| Crystal | Symmetry | Method | Calculated largest energy gap near the Fermi level [eV] | Calculated gap between the highest occupied and lowest unoccupied levels [eV] |
|---|---|---|---|---|
| hafnium zirconium titanium oxide (HfZrTi2O8) | Pmm2 | AM05 | 2.001 | 2.001 |
| Ga8P3As2Sb3 | Pm | r2SCAN | 0.257 | 0.257 |